Simulation summary

SrTi₂H₆ (P2₁/c) / DFT (r2SCAN) / net moment 0.0 μB per atom
Ta₄Si₃ (Cmcm) / DFT (r2SCAN) / density 12.22 g/cm³ / energy above competing phases 220 meV/atom / cohesive energy 6.96 eV/atom / states at Fermi level 0.30 per eV per atom
Fe₇Rh₄Ga (P3̄m1) / DFT (r2SCAN) / shear modulus 92 GPa / Young's modulus 239 GPa
SrTe (P4/nmm), (101) surface / r2SCAN+rVV10 / surface energy 0.5 J/m²